Simulation summary

rVV10 run on Al8Ca3Ba [R3m] finished: DOS within ~0.4 eV of EF = 0.519 states/eV per atom
DFT-PBEsol run on NiPd4Co3 [P-6m2], Ag replacing Pd (Ag_Pd) (site 2 of 2), x_Ag = 6.25% finished: DOS within ~0.4 eV of EF = 1.123 states/eV per atom, spin polarisation near the Fermi level = -65.72 %, total magnetic moment per cell = 29.53 Bohr magnetons, largest local magnetic moment (spin contribution) = 1.982 Bohr magnetons
MACE-MPA-0+D3(BJ) (machine-learned potential) run on HgMg4SeTe4 [Imm2] finished: compression modulus = 41 GPa
vdW-DF-cx run on ZnCuNiRh (110) [F-43m], slab thickness = 10.2 Å (remark: doubtful: the cells may be in different spin or electronic states, so their differences needn't come from the stated change) finished: DOS within ~0.2 eV of EF = 1.374 states/eV per atom
DFT-PBEsol run on AlGa2Ni2 (11-20) [P-3m1], slab thickness = 4.0 Å finished: E_surf = 1.6 J/m2
DFT-r2SCAN run on Ca2SiGeO6 [Fm-3m] finished: average volume per atom = 10 Å³/atom
DFT-PBEsol run on AlIn3As2Sb2 [Fmm2], neutral As vacancy (V_As), 32-atom supercell, referenced to the pure elements finished: formation energy = 2.4 eV
DFT-HSE06 run on Cu7Pd3 (100) [C2/m], slab thickness = 12.9 Å finished: calculated band gap Eg = 0.0 eV